Computed values

r²SCAN run on monoclinic Ca2Ni2Si (space group C2/c) finished: magnitude of e²qQ/h at the Ni site = 13.5 MHz, Ni NQR frequency ν_NQR (highest line) = 7.75 MHz, EFG tensor eigenvalue V_zz for Si = -2.46 ×10²¹ V/m², EFG asymmetry parameter η at the Si site = 0.46
r²SCAN run on orthorhombic Cr2Rh3Zn (space group Pmmm) finished: magnitude of e²qQ/h at the Zn site = 3.22 MHz, Zn NQR frequency ν_NQR (highest line) = 0.879 MHz
r²SCAN run on cubic Rb2KCrH6 (space group Fm-3m) finished: magnitude of e²qQ/h at the K site = 0.013 MHz, K NQR frequency ν_NQR (highest line) = 0.007 MHz, EFG tensor eigenvalue V_zz for Cr = 0.00 ×10²¹ V/m², EFG tensor eigenvalue V_zz for H = 0.73 ×10²¹ V/m², EFG asymmetry parameter η at the H site = 0.00, magnitude of e²qQ/h at the H site = 0.051 MHz
r²SCAN run on rhombohedral Ni3Zn3Ge (space group R-3m) finished: magnitude of e²qQ/h at the Zn site = 19.7 MHz, Zn NQR frequency ν_NQR (highest line) = 5.70 MHz, EFG tensor eigenvalue V_zz for Ge = 7.86 ×10²¹ V/m², EFG asymmetry parameter η at the Ge site = 0.00, magnitude of e²qQ/h at the Ge site = 37.3 MHz, Ge NQR frequency ν_NQR (highest line) = 6.21 MHz
r²SCAN run on rhombohedral Sr2Au9Bi (space group R-3m) finished: magnitude of e²qQ/h at the Bi site = 663 MHz, Bi NQR frequency ν_NQR (highest line) = 110 MHz
r²SCAN run on tetragonal La2MnPt7P3 (space group I-4m2) finished: magnitude of e²qQ/h at the Mn site = 1.53 MHz, Mn NQR frequency ν_NQR (highest line) = 0.431 MHz
r2SCAN+rVV10 run on NH4In(C2O4)2·2H2O (space group P6222) finished: magnitude of e²qQ/h at the In site = 98.0 MHz, In NQR frequency ν_NQR (highest line) = 16.0 MHz
r²SCAN run on tetragonal Sr5Ga2As (space group I4/mcm) finished: magnitude of e²qQ/h at the As site = 18.6 MHz, As NQR frequency ν_NQR (highest line) = 9.28 MHz
r²SCAN run on ZrTiNb14 (space group Cmmm) finished: magnitude of e²qQ/h at the Ti site = 4.51 MHz, Ti NQR frequency ν_NQR (highest line) = 0.943 MHz
r²SCAN run on hexagonal Sc3MnAl3Ge2 (space group P-62m) finished: magnitude of e²qQ/h at the Al site = 6.88 MHz, Al NQR frequency ν_NQR (highest line) = 1.96 MHz, EFG tensor eigenvalue V_zz for Ge = -5.78 ×10²¹ V/m², EFG asymmetry parameter η at the Ge site = 0.00, magnitude of e²qQ/h at the Ge site = 27.4 MHz, Ge NQR frequency ν_NQR (highest line) = 4.57 MHz
r²SCAN run on Ba2Pd2In (space group C2/c) finished: magnitude of e²qQ/h at the Pd site = 176 MHz, Pd NQR frequency ν_NQR (highest line) = 51.0 MHz, EFG tensor eigenvalue V_zz for In = -3.56 ×10²¹ V/m², EFG asymmetry parameter η at the In site = 0.08, magnitude of e²qQ/h at the In site = 66.4 MHz, In NQR frequency ν_NQR (highest line) = 11.1 MHz
r²SCAN run on Sc2TiPtN (space group P4/mmm) finished: magnitude of e²qQ/h at the Ti site = 74.2 MHz, Ti NQR frequency ν_NQR (highest line) = 15.9 MHz, EFG tensor eigenvalue V_zz for N = -1.60 ×10²¹ V/m², EFG asymmetry parameter η at the N site = 0.01, magnitude of e²qQ/h at the N site = 0.792 MHz, N NQR frequency ν_NQR (highest line) = 0.596 MHz